First-principles data

| Crystal | System | Method | Remark | Ru-C distance in the transition state (breaking bond) [Å] | Magnitude of the transition state's imaginary frequency (rigid slab) [cm-1] | Net Bader charge on the adsorbate in the transition state [e] | Zero-point correction to the forward barrier [eV] |
|---|---|---|---|---|---|---|---|
| reaction Ru(CH3NC(CH3)NCH2)* → Ru* + CH3NC(CH3)NCH2* on Ru/Si-terminated CsCl-type RuSi(110) | - | rev-vdW-DF2 | the saddle is mainly another motion than the bond's breaking | 3.68 | 235 | -0.98 | -0.06 |
| Ru–CH2C(CH)CH2 bond cleavage in adsorbed Ru(CH2C(CH)CH2) on Ru(0001), with both fragments staying adsorbed | - | rev-vdW-DF2 | - | 2.71 | 124 | -0.60 | -0.04 |
| reaction Ru(dmbd)(CO)2* → Ru(CO)2* + dmbd* on Al-terminated RuAl(100) | dmbd: 2,3-dimethylbutadiene | rev-vdW-DF2 | the saddle is mainly another motion than the bond's breaking | 2.60 | 7 | -3.03 | -0.05 |